First-principles data

According to MS-PBEl, Pd substituting for Co (11-fold site) in Co3Zn2Ge2 (R-3m) (1 in 12) (remark: doubtful: it includes the strain energy of another functional's geometry) has a substitutional energy of -0.49 eV.
According to PET-OMAD-S (machine-learned potential), the Ti-Nb-Ru compound Ti3Nb2Ru5 (P2/m, monoclinic) has a V/N of 14.7 Å³/atom.